crystal & case & method & remark & ¹⁷O QCC (C_Q) [MHz] \\
\hline
amorphous InGaZnO4 & O atom (bonded to 1 In, 1 Ga and 2 Zn; 2.97 Å from the defect) at an O vacancy holding one H (charge +1; as H on metal; the missing O was bonded to 1 Ga and 2 Zn; nearest metals Ga at 1.7 Å, Zn at 2.2 Å, Zn at 2.3 Å, Ga at 3.2 Å and Ga at 3.4 Å) & LAK on r²SCAN geometries & such values missed their lab check; a learned potential made the glass & -2.72 \\